DFT results

* Ag in Fm-3m, -1% uniaxial strain along [001]: DFT (PBE) DOS within ~0.2 eV of E_F 0.275 states/eV per atom, Fermi-surface average of v_F 13.94 10⁵ m/s, strain-induced change in total energy 0.091 meV/atom, uniaxial normal stress (compression negative) -0.358 GPa
* hexagonal Ag3LaSi2 in P6/mmm: r2SCAN meta-GGA DOS within ~0.2 eV of E_F 0.387 states/eV per atom
* orthorhombic CN4Ti4V in Immm, biaxial ε_∥ = -0.8%, (001) plane: revPBE DOS within ~0.2 eV of E_F 0.457 states/eV per atom
* rhombohedral HfSe4Ti in R-3m, at 6 GPa: rev-vdW-DF2 DOS within ~0.2 eV of E_F 0.530 states/eV per atom
* B2 ZrRu in Pm-3m, at 12 GPa: DFT (PBE) DOS within ~0.2 eV of E_F 0.301 states/eV per atom, Fermi-surface average of v_F 6.564 10⁵ m/s, free-carrier plasma energy averaged over all directions 5.167 eV, directionally averaged resistivity–mean free path product 14.76 10⁻¹⁶ Ω m²
* tetragonal aluminum antimonide in I-4m2: DFT (PBE) DOS within ~0.2 eV of E_F 0.390 states/eV per atom, Fermi-surface average of v_F 11.36 10⁵ m/s
* monoclinic Bi4BrO4Sb in C2/m: DFT (PBE) DOS within ~0.2 eV of E_F 0.079 states/eV per atom
* ZrPt2Se6 in P-3m1, -2% uniaxial strain along [1-100]: PBE+D3(BJ) DOS within ~0.2 eV of E_F 0.147 states/eV per atom, strain-induced change in total energy 3.240 meV/atom, uniaxial normal stress (compression negative) -2.399 GPa
* Cu2GePAs in P4mm, on the lattice of Cu2PbPAs: SCAN (remark: doubtful) DOS within ~0.2 eV of E_F 0.421 states/eV per atom
* NiAl2 in P-3m1: r2SCAN meta-GGA DOS within ~0.2 eV of E_F 0.374 states/eV per atom
* tetragonal AgRu in P4/mmm: DFT (PBEsol) DOS within ~0.2 eV of E_F 1.379 states/eV per atom, Fermi-surface average of v_F 3.734 10⁵ m/s
* trigonal Se2TiW in P-3m1: rSCAN DOS within ~0.2 eV of E_F 0.708 states/eV per atom, Fermi-surface average of v_F 3.958 10⁵ m/s
* tetragonal NbO4Ti in I-4m2, shear strain of +1.12% between the [100] and [001] directions: SCAN DOS within ~0.2 eV of E_F 0.443 states/eV per atom, spin polarisation near the Fermi level 73.52 %, largest local spin magnetic moment μ_spin 0.467 Bohr magnetons
* monoclinic BrHgP in Cm: PBEsol+D3(BJ) DOS within ~0.2 eV of E_F 0.132 states/eV per atom
* B2 AgCd: WC DOS within ~0.2 eV of E_F 0.251 states/eV per atom, Fermi-surface average of v_F 15.54 10⁵ m/s
* hexagonal NbReS2Se2 in P-6m2, biaxially strained by +3% in the (0001) plane, cell otherwise fixed: PBE+D3(BJ) DOS within ~0.2 eV of E_F 0.710 states/eV per atom, strain-induced change in total energy 23.15 meV/atom, average in-plane stress (σ_xx + σ_yy)/2 (tensile > 0) 6.274 GPa
* trigonal As2BaSrZn in P3m1: DFT (PBEsol) (remark: doubtful) DOS within ~0.2 eV of E_F 0.172 states/eV per atom
* tetragonal titanium trialuminide in I4/mmm, lattice fixed to that of VAl3: PW91 DOS within ~0.2 eV of E_F 0.439 states/eV per atom, Fermi-surface average of v_F 4.505 10⁵ m/s
* rhombohedral BiGeSbTe4 in R3m, biaxial ε_∥ = +1.6%, (0001) plane: rVV10 (remark: doubtful) DOS within ~0.2 eV of E_F 0.200 states/eV per atom
* WMoN2Br2 in P-6m2: vdW-DF-cx DOS within ~0.2 eV of E_F 0.700 states/eV per atom
* trigonal HfN2W in P3m1: LAK DOS within ~0.2 eV of E_F 0.214 states/eV per atom
* monoclinic C5MoW4 in Cm, at 20 GPa: r2SCAN meta-GGA DOS within ~0.2 eV of E_F 0.142 states/eV per atom
* C15 LaNi2 in Fd-3m, biaxial ε_∥ = +0.5%, (111) plane: DFT-LDA DOS within ~0.2 eV of E_F 0.572 states/eV per atom
* tetragonal La2Mn2O3Se2 in I4/mmm, NSP calculation: TPSS DOS within ~0.2 eV of E_F 0.907 states/eV per atom